beta-LaSc3B4O12, Ge-for-B substitution (site 1 of 2), 25% Ge-doped
functional: DFT (PBEsol)
net spin moment of the cell: 1 μB
largest spin moment on one atom: 0.093 μB

wurtzite AlN, O-for-N substitution, 1 of 18 replaced
functional: DFT (r2SCAN)
remark: doubtful
net spin moment of the cell: 0.481 μB
largest spin moment on one atom: 0.030 μB